Computed values

With r2SCAN meta-GGA, we obtain for Cr in an interstitial position in zinc-blende BN (neutral) (remark: rough, as an atom is too loosely held to be harmonic) a Cr–N stretching force constant for the 5th to 6th nearest N atoms of 15.6 eV/Å².